Simulation summary

InAs:Ge (F-43m, N_Ge = 6.6×10²⁰ cm⁻³, 3.7% of In sites), without spin-orbit coupling, r2SCAN+rVV10 cell size and shape kept as before doping, periodically spaced neutral dopants
functional: DFT (r2SCAN)
remark: the same calculation in HSE06 missed its lab check
theoretical energy gap change of the dopant-free host with an equal number of excess electrons in a homogeneous neutralizing background: -0.009 eV